DFT results

r2SCAN predicts that HfMg2GeO6 in R3 (+3.6% strain applied along the [0001] axis) has a directional harmonic mean hole mass ⟨1/mh*⟩⁻¹ of 1.515 m0, a strain energy Es of 9.027 meV per atom and a stress along the uniaxial loading direction (positive for tension) of 8.018 GPa.